surface reaction cyclo[CH2CH2CH2CHCH](ads) → cyclo[CH2CH2CHCHCH](ads) + H(ads) on Mo(321); r2SCAN+rVV10//rev-vdW-DF2 (remark: the same calculation in rev-vdW-DF2 missed its lab check); reaction barrier measured from the adsorbed reactant: 0.21 eV; transition-state energy relative to the gas-phase reactant: -1.98 eV
the reaction chain-C6* → 2 CCC* on Ru(0001), chain-C6: a chain of bare carbon atoms; RPBE//rev-vdW-DF2; reaction barrier measured from the adsorbed reactant: 1.19 eV